With r2SCAN, we obtain for Ca on Si's site in diamond cubic Si [Fd-3m] a nearest-neighbour Ca–Si distance, charge state -1 of 2.75 Å, a Δr(Ca) from the lattice site, q = -1 of 1.09 Å, a nearest-neighbour Ca–Si distance, charge state -2 of 2.74 Å and a Δr(Ca) from the lattice site, q = -2 of 1.05 Å.

Calculations on substitutional Ca on the C site (Ca_C) in 4H-carborundum (substitutional site 2b, coordination number 4 with Si ligands, mean bond length at the site 1.88 Å) with DD-RSH-CAM yield a nearest-neighbour Ca–Si distance, charge state +1 of 2.41 Å, a Δr(Ca) from the lattice site, q = +1 of 0.95 Å, a nearest-neighbour Ca–C distance, charge state 0 of 2.21 Å, a Δr(Ca) from the lattice site, q = 0 of 1.50 Å, a nearest-neighbour Ca–C distance, charge state -1 of 2.40 Å and a Δr(Ca) from the lattice site, q = -1 of 0.88 Å.

Calculations on substitutional Ca on the Ge site (Ca_Ge) in zinc blende Ge0.5Si0.5 with HSE06 yield a nearest-neighbour Ca–Si distance, charge state 0 of 2.74 Å, a Δr(Ca) from the lattice site, q = 0 of 1.22 Å, a nearest-neighbour Ca–Si distance, charge state -1 of 2.75 Å, a Δr(Ca) from the lattice site, q = -1 of 1.16 Å, a nearest-neighbour Ca–Si distance, charge state -2 of 2.77 Å and a Δr(Ca) from the lattice site, q = -2 of 1.14 Å.